Simulation summary

We ran HSE06 on CaBi₂O₆ (No. 162) and found that its theoretical minimum direct band gap is 2.748 eV.

When V₅Pb (No. 65) is calculated with SCAN+rVV10, the density of states within about 0.2 eV of the Fermi energy is 0.855 states/eV per atom.

We ran PET-OMat-S (machine-learned potential) on BaSrZn4In2Ga2 (Amm2) (remark: without LO-TO splitting) and found that its highest Γ-point phonon frequency is 178 cm^-1.

When La2AlSi (Pmc21) is calculated with rev-vdW-DF2, the E_form is -0.6 eV atom⁻¹.

When Pb2CdSe2Te (P3m1) is calculated with r²SCAN, the lowest optical-branch frequency at the BZ center (negative for an imaginary mode) is 40.99 cm^-1.

We ran r²SCAN on CoMoN₂ (No. 194) and found that its density of states within about 0.2 eV of the Fermi energy is 0.062 states/eV per atom, its degree of spin polarisation around E_F is -38.44 % and its maximum local spin moment is 2.510 Bohr magnetons.

We ran HSE06 on Al4BP5 (R3m) and found that its cell volume per atom is 19 Å3/atom.

When Pd₃Cu (No. 221) is calculated with r2SCAN+SOC, the cell volume per atom is 14 Å3/atom.

When Ga₂Al₃As₄N (No. 160) is calculated with PET-OMat-S (machine-learned potential) (remark: without LO-TO splitting), the highest Γ-point phonon frequency is 673 cm^-1.

When K₂GeF₂Cl₄ (No. 139) is calculated with PBEsol, the total (electronic + ionic) dielectric constant is 9.

We ran PBEsol on CaTaO₃ (No. 74) and found that its cell volume per atom is 12 Å3/atom.

We ran r²SCAN on CaTi₂Ir₃ (No. 123) and found that its cell volume per atom is 17 Å3/atom.

When Ca₂AgAlTe₄ (No. 121) is calculated with PET-OMAD-S (machine-learned potential), the lowest optical-branch frequency at the BZ center (negative for an imaginary mode) is 24.91 cm^-1.

We ran PET-OMat-S (machine-learned potential) on NbCo₃Si₄ (No. 146) (remark: without LO-TO splitting) and found that its highest Γ-point phonon frequency is 425 cm^-1.

We ran PBEsol on CsBeBr2Cl (Cmc21) and found that its cell volume per atom is 32 Å3/atom.

When Na3HgF6 (R3) (at 12 GPa) is calculated with HSE06 (remark: doubtful: the average over energy may be far from the value at the Fermi level itself, and can even change the other way), the density of states within about 0.2 eV of the Fermi energy is 0.814 states/eV per atom.

We ran PET-MAD-S 1.6 (machine-learned potential) on MoAg₂ (No. 166) and found that its lowest optical-branch frequency at the BZ center (negative for an imaginary mode) is 36.80 cm^-1.

We ran r²SCAN on La2NiInC (P4/mmm) and found that its theoretical E_g is 0.0 eV.

We ran WC on RbYS₂ (No. 194) and found that its lowest optical-branch frequency at the BZ center (negative for an imaginary mode) is 47.47 cm^-1.

We ran HISS+SOC on TiTa₂Mn (No. 123) and found that its theoretical E_g is 0.0 eV.

We ran PBEsol on LaCo₂Ga₂B (No. 123) (+2.25% [100]/[001] shear strain) and found that its magnetic moment per atom is 0.2 μ_B/atom.

When Fr₃CsAt₄ (No. 229) is calculated with HSE06, the orientationally averaged effective hole mass (harmonic average) is 0.904 m₀, the VRH shear modulus G is 5.54 GPa, the isotropic Young's modulus in the Voigt–Reuss–Hill (VRH) scheme is 13.94 GPa, the largest normal-mode wavenumber at the simulation cell's Brillouin-zone center is 45.82 cm^-1, the energy relative to the composition-weighted average of FrAt and CsAt in their Pm3̄m forms is 0.531 meV atom⁻¹ and the Poisson's ratio (Hill) is 0.258.

When AgSbTe₂ (No. 62) is calculated with HSE06, the theoretical minimum direct band gap is 1.374 eV.

We ran M06-SX on InGa3PSb2As (Pmm2) (-1% uniaxial strain along [001]) and found that its theoretical E_g is 0.6 eV.

We ran PBEsol on KNa2As (Pmmn) and found that its B_0 is 16 GPa.

When LaSbO₄ (No. 88) is calculated with PBEsol, the theoretical E_g is 2.7 eV.

When LuAg2GaS4 (I-4) is calculated with PBEsol, the cell volume per atom is 23 Å3/atom.

We ran r²SCAN on CuAgBi₂O₄ (No. 12) and found that its average electron effective mass is 0.40 m₀.

When unstrained NbC0.5 (alloy, orthorhombic) is measured, the band gap is 0 eV (a metal, no gap). When Nb₂C (No. 164) (uniaxial [0001] strain of -3.6%, laterally clamped) is calculated with rSCAN, the theoretical E_g is 0.0 eV.

We ran r2SCAN0 on GeSi2 (Imma) (+1% uniaxial strain along [010]) and found that its theoretical minimum direct band gap is 2.279 eV.

When ordered Mg₀.₄Cd₀.₆S₀.₂Se₀.₈ (No. 44) is calculated with PET-MAD-S 1.6 (machine-learned potential), the lowest optical-branch frequency at the BZ center (negative for an imaginary mode) is 36.49 cm^-1.

We ran r²SCAN on In₂Pd₃Zn (No. 123) and found that its density of states within about 0.2 eV of the Fermi energy is 0.331 states/eV per atom, its orientationally averaged unscreened plasma frequency is 7.104 eV, its ab-plane unscreened plasma frequency is 7.331 eV, its intraband plasma frequency ω_p (E ∥ c) is 6.626 eV, its ⟨ρλ⟩ (orientational average) is 9.890 10⁻¹⁶ Ω m² and its ab-plane ρ × λ is 9.028 10⁻¹⁶ Ω m².